DFT results

crystal & space group & case & theory & remark & result \\
\hline
tetragonal Co$_{2}$FeNi$_{2}$Pt$_{3}$ & P4mm, #99 & (110) surface plane, 5.7 Å thin film & DFT (PBEsol) & - & DOS within ~0.2 eV of E$_{F}$ 1.466 states/eV per atom; spin polarization near the Fermi level -48.98 %; maximum site-projected spin moment 3.008 Bohr magnetons \\
trigonal AgCo$_{2}$Ru & P3m1, #156 & - & mBEEF & - & DOS within ~0.2 eV of E$_{F}$ 0.841 states/eV per atom; ⟨v$_{F}$⟩ 3.220 10⁵ m/s; spin polarization near the Fermi level -40.60 %; maximum site-projected spin moment 1.931 Bohr magnetons \\
orthorhombic Ga$_{2}$IrSc & Cmcm, #63 & (110) surface plane, 7.7 Å thin film & hybrid DFT (HSE06) & - & DOS within ~0.2 eV of E$_{F}$ 0.481 states/eV per atom \\
hexagonal CuPY & P$\bar{6}$m2, #187 & (11$\bar{2}$0) surface plane, 7.8 Å thin film & HISS & - & DOS within ~0.2 eV of E$_{F}$ 0.560 states/eV per atom \\
Co2Ag2Cu3 & C2/m & - & r2SCAN-L & - & DOS within ~0.2 eV of E$_{F}$ 0.663 states/eV per atom; spin polarization near the Fermi level -56.57 %; maximum site-projected spin moment 1.695 Bohr magnetons \\
tetragonal As$_{2}$GaNi$_{7}$ & I4/mmm, #139 & (100) surface plane, 3.6 Å thin film & DFT-LDA & doubtful: the cells may differ in a second way, such as a distortion that only some of them made, so their differences needn't come from the stated change & DOS within ~0.2 eV of E$_{F}$ 1.018 states/eV per atom \\
tetragonal Co$_{4}$RuZr$_{5}$ & P4/mmm, #123 & - & DFT (PBEsol) & - & DOS within ~0.2 eV of E$_{F}$ 0.998 states/eV per atom; shear modulus (VRH average) 48.49 GPa; VRH Young's modulus 131.2 GPa; elastic tensor component C$_{11}$ 230.9 GPa; elastic tensor component C$_{12}$ 98.15 GPa; elastic tensor component C$_{13}$ 117.2 GPa \\
cubic Rh$_{3}$Sc & Pm$\bar{3}$m, #221 & (311) surface plane, 5.8 Å thin film & hybrid DFT (HSE06) & - & DOS within ~0.2 eV of E$_{F}$ 0.610 states/eV per atom \\
orthorhombic CoFe$_{5}$Pt$_{4}$ & Pmmm, #47 & (110) surface plane, 8.6 Å thin film & DFT (PBEsol) & - & DOS within ~0.2 eV of E$_{F}$ 0.958 states/eV per atom; spin polarization near the Fermi level -55.64 %; maximum site-projected spin moment 3.089 Bohr magnetons \\
tetragonal Cu$_{4}$Y & I4/mmm, #139 & (001) surface plane, 8.9 Å thin film & r2SCAN+D3(BJ)-ATM & - & DOS within ~0.2 eV of E$_{F}$ 0.547 states/eV per atom \\
tetragonal GeIn$_{2}$STe$_{2}$ & I4mm, #107 & (110) surface plane, 5.9 Å thin film & DFT (r2SCAN) & doubtful & DOS within ~0.2 eV of E$_{F}$ 0.354 states/eV per atom \\
ScZnIn & P-62m & (10-10) surface, 19.7 Å film & DFT (r2SCAN) & - & DOS within ~0.2 eV of E$_{F}$ 0.676 states/eV per atom \\
NbMnFeAl & F-43m & (110) surface, 10.4 Å film & TASK & - & DOS within ~0.2 eV of E$_{F}$ 0.487 states/eV per atom; spin polarization near the Fermi level -21.01 %; maximum site-projected spin moment 3.720 Bohr magnetons \\
SrPd2Al & Pmmn & (010) surface, 13.7 Å film & hybrid DFT (HSE06) & doubtful & DOS within ~0.2 eV of E$_{F}$ 0.253 states/eV per atom \\
tetragonal BaInPdSn$_{2}$ & I4mm, #107 & - & DFT (r2SCAN) & - & DOS within ~0.2 eV of E$_{F}$ 0.359 states/eV per atom \\
tetragonal Fe$_{2}$NiPt$_{3}$ & P4/mmm, #123 & (101) surface plane, 10.4 Å thin film & HISS & - & DOS within ~0.2 eV of E$_{F}$ 0.328 states/eV per atom; spin polarization near the Fermi level -24.88 %; maximum site-projected spin moment 3.520 Bohr magnetons \\
trigonal TaTiW & P3m1, #156 & (11$\bar{2}$0) surface plane, 6.8 Å thin film & DFT (PBEsol) & - & DOS within ~0.2 eV of E$_{F}$ 1.251 states/eV per atom \\
tetragonal Ni$_{4}$Rh & I4/mmm, #139 & (110) surface plane, 5.4 Å thin film & DFT (r2SCAN) & - & DOS within ~0.2 eV of E$_{F}$ 1.400 states/eV per atom; spin polarization near the Fermi level -68.51 %; maximum site-projected spin moment 0.951 Bohr magnetons \\
tetragonal Ti$_{2}$W & I4/mmm, #139 & (110) surface plane, 11.3 Å thin film & DFT (r2SCAN) & - & DOS within ~0.2 eV of E$_{F}$ 1.570 states/eV per atom \\
orthorhombic Fe$_{5}$NiPt$_{4}$ & Pmmm, #47 & - & optPBE-vdW & - & DOS within ~0.2 eV of E$_{F}$ 0.649 states/eV per atom; spin polarization near the Fermi level -35.92 %; maximum site-projected spin moment 2.799 Bohr magnetons \\
TbPd2Sn & - & (110) film, about 10 Å thick & DFT (PBEsol) & - & DOS within ~0.2 eV of E$_{F}$ 2.395 states/eV per atom; spin polarization near the Fermi level -74.57 %; maximum site-projected spin moment 5.859 Bohr magnetons \\
orthorhombic InPd$_{2}$RhSn$_{2}$Y$_{3}$ & Amm2, #38 & (010) surface plane, 19.9 Å thin film & SOGGA & doubtful & DOS within ~0.2 eV of E$_{F}$ 0.504 states/eV per atom \\
Mg3La4Sc & - & (110) film, about 11 Å thick & rVV10 & - & DOS within ~0.2 eV of E$_{F}$ 1.371 states/eV per atom \\
tetragonal N$_{4}$Ti$_{4}$V & I4/m, #87 & (001) surface plane, 4.2 Å thin film & DFT (r2SCAN) & - & DOS within ~0.2 eV of E$_{F}$ 0.651 states/eV per atom \\